crystal, case, functional, remark, result
"decomposition SiCl2I2* → SiCl2I* + I* over Ni-terminated δ-Ni2Si(100), indexed with b < a < c", -, r²SCAN+rVV10//rev-vdW-DF2, not checked against measurements; a bond is so stretched that an adsorbate may be little more than its pieces, ΔE of reaction with adsorbates at infinite separation -2.04 eV
Ge(100) (2×1) reconstructed surface with every dimer atom capped by one H, "reaction Ge2H6 → GeH2(GeH3)* + H*, surface cell area 1.28 nm²", rev-vdW-DF2//r²SCAN+rVV10, not checked against measurements, energy of the adsorbed products relative to the separated reactants -0.39 eV